* adsorbed cyclo-C(CH2)CHCHCHCH on the (111) surface of rhodium: rev-vdW-DF2 shortest bond from adsorbate C to surface Rh 2.11 Å, longest C-C bond length within the adsorbate 1.48 Å